Computed values

Calculations on the point defect Sn$_{\mathrm{Hf}}$ in HfB$_{2}$ in P-3m1 (site fraction 1/18) with DFT-HSE06 yield a substitution energy E$_{sub}$ of 7.49 eV.
Calculations on Pb substituting for In in InAl5P3Sb3 in P3m1 (1 in 4) with DFT-HSE06 (remark: doubtful: it includes the strain energy of another functional's geometry) yield a substitution energy E$_{sub}$ of 1.19 eV.
With DFT-r2SCAN, we obtain for the point defect Cu$_{\mathrm{Cd}}$ in NaCl-type CdSe (site fraction 1/16) a substitution energy E$_{sub}$ of 1.62 eV.
Calculations on the point defect Zr$_{\mathrm{Ta}}$ in Ta$_{2}$NbB$_{6}$ in P-31m (site fraction 1/6) with r²SCAN+SOC yield a substitution energy E$_{sub}$ of -1.14 eV.
Calculations on the point defect Zn$_{\mathrm{Al}}$ (site 1 of 2) in Ti$_{3}$TaAl$_{4}$ in C2/m (site fraction 1/16) with DFT-r2SCAN yield a substitution energy E$_{sub}$ of 0.50 eV.
Calculations on the point defect Se$_{\mathrm{O}}$ (site 3 of 4) in Ba$_{2}$VO$_{4}$ in P2$_{1}$/c (site fraction 1/16) with BEEF-vdW (remark: doubtful: it includes the strain energy of another functional's geometry) yield a substitution energy E$_{sub}$ of 3.05 eV.
Calculations on the point defect In$_{\mathrm{Au}}$ (site 1 of 2) in Pd$_{12}$Au$_{3}$Sb in P4/mmm (site fraction 1/6) with vdW-DF2 (remark: doubtful: it includes the strain energy of another functional's geometry) yield a substitution energy E$_{sub}$ of -1.33 eV.
Calculations on Sn substituting for Ge (4-fold site) in La2Au4GaGe3 in C222 (1 in 9) with DFT-PBEsol yield a substitution energy E$_{sub}$ of 0.01 eV.
Calculations on the point defect Cr$_{\mathrm{V}}$ in V$_{2}$W in Fd-3m (site fraction 1/16) with r²SCAN+rVV10 (remark: doubtful: it includes the strain energy of another functional's geometry) yield a substitution energy E$_{sub}$ of 0.40 eV.
Calculations on the point defect Pd$_{\mathrm{Pt}}$ in Ta$_{5}$VPt$_{2}$ in P-4m2 (site fraction 1/8) with DFT-r2SCAN yield a substitution energy E$_{sub}$ of 1.22 eV.
With DFT-PBEsol, we obtain for the point defect Al$_{\mathrm{Zn}}$ in Sc$_{4}$AgZn in P4/mmm (site fraction 1/4) a substitution energy E$_{sub}$ of -0.19 eV.
With optPBE-vdW, we obtain for the point defect C$_{\mathrm{N}}$ in Ga$_{4}$NAs$_{2}$Sb in I-4 (site fraction 1/4) (remark: doubtful: it includes the strain energy of another functional's geometry) a substitution energy E$_{sub}$ of 1.55 eV.
Calculations on As substituting for Ge (site 2 of 3) in Sn3Si4Ge7 in R3 (1 in 14) with DFT-PBEsol (remark: doubtful: the k-mesh, or the interpolation on it, may be too coarse) yield a substitution energy E$_{sub}$ of 0.38 eV.
Calculations on Ga substituting for Ge (4-fold site) in Ca2Pd4SnGe3 in C222 (1 in 9) with DFT (LDA) (remark: doubtful: it includes the strain energy of another functional's geometry) yield a substitution energy E$_{sub}$ of -0.27 eV.
With r²SCAN+D3(BJ)-ATM, we obtain for the point defect Mo$_{\mathrm{Au}}$ in Au$_{3}$Cu in Pm-3m (site fraction 1/24) a substitution energy E$_{sub}$ of 1.45 eV.
With DFT-HSE06, we obtain for Al substituting for Sn in SnGe4 in C2/m (1 in 6) (remark: doubtful: it includes the strain energy of another functional's geometry) a substitution energy E$_{sub}$ of -0.43 eV.